Simulation summary

1. Ni_6 on single-layer MoS2, lowest form found, unreacted with the surface: GGA-PBEsol (remark: the same calculation in r2SCAN+rVV10 missed its lab check) −E_form per atom of the adsorbed cluster, relative to isolated adatoms (positive = stable) 0.16 eV, adatom detachment energy (one atom, final state an isolated adatom) 0.24 eV, energy per atom relative to the bulk metal 1.26 eV, E_b/n relative to isolated gas-phase atoms (positive = bound) 4.20 eV, fragmentation energy into adsorbed clusters of 4 and 2 atoms 0.40 eV, fragmentation energy into adsorbed clusters of 3 and 3 atoms 0.32 eV
2. a 2-atom Mg cluster on Si(111), with one H on each top Si atom, lowest form found, unreacted with the surface: HSE06+D3(BJ)//r²SCAN+rVV10 (remark: the same calculation in r2SCAN+rVV10 missed its lab check) −E_form per atom of the adsorbed cluster, relative to isolated adatoms (positive = stable) 0.12 eV, adatom detachment energy (one atom, final state an isolated adatom) 0.25 eV, E_b/n relative to isolated gas-phase atoms (positive = bound) 0.42 eV
3. Pd_2 cluster on low-cristobalite SiO2(101) with 4.9 single silanol groups per square nanometre, lowest form found, unreacted with the surface: HSE06+D3(BJ)//r²SCAN+rVV10 (remark: the same calculation in r2SCAN+rVV10 missed its lab check) −E_form per atom of the adsorbed cluster, relative to isolated adatoms (positive = stable) 0.19 eV, adatom detachment energy (one atom, final state an isolated adatom) 0.37 eV, E_b/n relative to isolated gas-phase atoms (positive = bound) 1.16 eV
4. a 5-atom Al cluster on hydroxylated α-Al2O3(0001), with 15.3 bridging OH per nm², lowest form found, unreacted with the surface: r²SCAN+rVV10 (remark: this method missed its lab check; rests on an intact structure that is metastable against reacting with the surface) −E_form per atom of the adsorbed cluster, relative to isolated adatoms (positive = stable) 1.18 eV, energy per atom relative to the bulk metal 1.24 eV, E_b/n relative to isolated gas-phase atoms (positive = bound) 2.50 eV, fragmentation energy into adsorbed clusters of 3 and 2 atoms 2.72 eV
5. nickel cluster containing 5 atoms, supported on molybdenum(110), lowest form found, unreacted with the surface: r²SCAN+rVV10 (remark: this method missed its lab check) −E_form per atom of the adsorbed cluster, relative to isolated adatoms (positive = stable) 0.27 eV, adatom detachment energy (one atom, final state an isolated adatom) 0.35 eV, energy per atom relative to the bulk metal 0.10 eV, E_b/n relative to isolated gas-phase atoms (positive = bound) 4.75 eV, fragmentation energy into adsorbed clusters of 3 and 2 atoms 0.42 eV
6. a 4-atom Al cluster on Ir(111), lowest form found, unreacted with the surface: r²SCAN+rVV10 (remark: this method missed its lab check) −E_form per atom of the adsorbed cluster, relative to isolated adatoms (positive = stable) 0.15 eV, adatom detachment energy (one atom, final state an isolated adatom) 0.11 eV, energy per atom relative to the bulk metal -1.18 eV, E_b/n relative to isolated gas-phase atoms (positive = bound) 4.92 eV, fragmentation energy into adsorbed clusters of 2 and 2 atoms 0.50 eV
7. magnesium cluster containing 4 atoms, supported on tungsten(110), lowest form found, unreacted with the surface: GGA-PBEsol (remark: the same calculation in r2SCAN+rVV10 missed its lab check) −E_form per atom of the adsorbed cluster, relative to isolated adatoms (positive = stable) 0.06 eV, energy per atom relative to the bulk metal -0.62 eV, E_b/n relative to isolated gas-phase atoms (positive = bound) 2.34 eV, fragmentation energy into adsorbed clusters of 2 and 2 atoms 0.16 eV
8. a 5-atom Nb cluster on monolayer WSe2, lowest form found, unreacted with the surface: GGA-PBEsol (remark: the same calculation in r2SCAN+rVV10 missed its lab check; the program warned about an electronic state) −E_form per atom of the adsorbed cluster, relative to isolated adatoms (positive = stable) 2.82 eV, adatom detachment energy (one atom, final state an isolated adatom) 4.17 eV, energy per atom relative to the bulk metal 2.63 eV, E_b/n relative to isolated gas-phase atoms (positive = bound) 5.07 eV, fragmentation energy into adsorbed clusters of 3 and 2 atoms 4.90 eV